Calculated properties

GeO2/Ge(001) interface, Ge atom (bonded to 4 O at 1.72 to 1.89 Å; 2.3 Å from the defect's centre; 2.2 Å into the amorphous GeO2 from the interface) at interstitial H (charge +1; 0.1 Å into the amorphous GeO2 from the interface) in a stack by r²SCAN ΔSCF on HSE06 geometries (remark: atoms' shifts narrowly missed their lab check; one small model of the interface; a final state kept from drawing electrons into an empty level) -> ΔBE (Ge 2p, same atom, with defect minus without) 0.92 eV